[r²SCAN] GeSiO₄ [Cmmm]: E_form = -2.33 eV per atom
[MACE-MPA-0 (machine-learned potential)] collapsed tetragonal Ca122 [I4/mmm]: E_form = -0.53 eV per atom
[WC] titanium molybdenum platinum silicide (Ti₂MoPtSi₄) [Pm] (remark: doubtful: it includes the strain energy of another functional's geometry): E_form = -0.51 eV per atom
[GGA-PBE] InGaNAs [R3m]: E_form = -0.07 eV per atom